Calculated properties

| formula | system | method | remark | result |
|---|---|---|---|---|
| a free-standing (111) film of 2 cation layers cut from polar orthorhombic (Pca21) HfO2 | polar axis c, with 1 × (F⁻ added on the positive face and O replaced by F on the negative face) per 45 Å² cell | r2SCAN+rVV10 | not checked against measurements | average bond length of 4-fold coordinated O at the negative polar surface 2.18 angstrom; ⟨q_Bader⟩ of O bound to 4 cations at the P− face -1.32 e |
| a free-standing (100) film of 6 cation layers cut from antipolar orthorhombic (Pbca) ZrO2 | indexed on a 10.1 × 5.3 × 5.1 Å cell, with 4 H2O taken up on each face per 27 Å² cell | r2SCAN+rVV10 | not checked against measurements | average metal–oxygen bond distance for surface O bonded to 4 cations 2.18 angstrom; average Bader charge of surface O_4c -1.35 e; ⟨d_M–OH⟩ for 1-coordinate surface OH 2.03 angstrom; mean QTAIM charge of surface OH with 1 nearest-neighbour cation -0.66 e; ⟨M–OH⟩ bond length for surface OH shared by 2 metal centers 2.15 angstrom; average Bader charge per surface OH group with 2 cation neighbors -0.68 e |
| a free-standing (-111) film of 5 cation layers cut from monoclinic (P21/c) Hf0.5Zr0.5O2 | Hf and Zr in alternate planes, with 3 NH3 taken up on each face per 44 Å² cell | r2SCAN+rVV10 | not checked against measurements; sensitive to the arrangement of H | mean bond distance from O to its 4 nearest-neighbor cations at the surface where the vacuum level is higher 2.18 angstrom; mean atoms-in-molecules (AIM) charge per O atom bonded to 4 cations at the face whose vacuum level lies higher -1.35 e; average cation–OH bond length for OH coordinated to 1 cation on the higher-vacuum-level face 2.16 angstrom; mean Bader charge on OH coordinated to 1 cation on the higher-vacuum-level side -0.73 e |